Simulation summary

Q: What does PBE give for orthorhombic MgP2O5F2 (space group Fdd2)?
A: The crystallographic density Dx is 1.22 g/cm^3 and the cohesive energy of the solid is 5.12 eV per atom.